Task: estimate the rev-vdW-DF2 result for the elementary step HCHO* ⟶ CH2* + O* on a Ru(0001) surface precovered with 2,4-dimethylpentadienyl (C7H11) at 1.3 nm⁻² (1.59 nm² cell, dmpd: 2,4-dimethylpentadienyl) (remark: this method missed its lab check on clean surfaces' barriers; the clean surface's cell may differ in width).
Answer: energy of the transition state less that on the clean surface, both relative to the gas 0.16 eV